When CuZnNI (space group R3m, no. 160) is calculated with SCAN, the DOS within ~0.2 eV of E_F is 0.738 states/eV per atom and the average electron speed at the Fermi level is 3.000 10⁵ m/s.

We ran mBJ on InGaN₂ (space group R3m, no. 160) and found that its directional harmonic mean hole mass ⟨1/m_h*⟩⁻¹ is 0.411 mₑ.

When Pd₂AuNiGe₂ (space group P6̄m2, no. 187) is calculated with PBEsol, the ρ_calc is 11.56 g/cm^3, the ⟨d_NN⟩ is 2.538 Å, the lattice constant a is 4.242 Å, the c-axis lattice parameter is 5.658 Å and the average nearest-neighbor distance at the 3-coordinate Au site is 2.449 Å.

We ran r2SCAN on Sr2TiNbO6 (space group P4/mmm) (+1.6% biaxial strain in the (100) plane) and found that its DOS within ~0.2 eV of E_F is 0.225 states/eV per atom, its strain-induced change in total energy is 6.521 meV/atom and its mean in-plane normal stress in the tension-positive convention is 5.346 GPa.

We ran LDA on Sc2InN3 (space group Immm) (-1.2% uniaxial strain along [100]) and found that its strain-induced change in total energy is 1.965 meV/atom and its applied uniaxial stress (σ > 0 for tension) is -4.651 GPa.

When ThPt₃ (space group Pm3̄m, no. 221) is calculated with SevenNet-0 (machine-learned potential), the polycrystalline longitudinal sound velocity is 3.562 km/s, the aggregate shear-wave velocity V_S is 1.455 km/s and the Debye temperature (elastic) is 183.5 K.

When Nb₃WMo₃ (space group R3m, no. 160) is calculated with PET-OMAD-S (machine-learned potential), the bulk modulus K is 208 GPa.

We ran PBEsol on a sheet of Mo3S5Se and found that its computed smallest direct gap is 1.752 eV.

When brannerite-type zinc metavanadate (ε_[010] = -3.6%, uniaxial) is calculated with LDA, the directional harmonic mean hole mass ⟨1/m_h*⟩⁻¹ is 1.135 mₑ, the strain-induced change in total energy is 8.211 meV/atom and the applied uniaxial stress (σ > 0 for tension) is -6.421 GPa.

When PbSi₃C₂Ge₂ (space group Cm, no. 8) is calculated with GFN1-xTB (tight binding), the volume is 19 Å³/atom.

When TiSiC₂ (space group P6₃mc, no. 186) is calculated with PBEsol, the volume is 12 Å³/atom.

When MgAg₂In (space group Fm3̄m, no. 225) (ε_[111] = -1.5%, uniaxial) is calculated with PBE (remark: doubtful: the k-mesh, or the interpolation on it, may be too coarse), the DOS within ~0.2 eV of E_F is 0.213 states/eV per atom and the average electron speed at the Fermi level is 13.94 10⁵ m/s.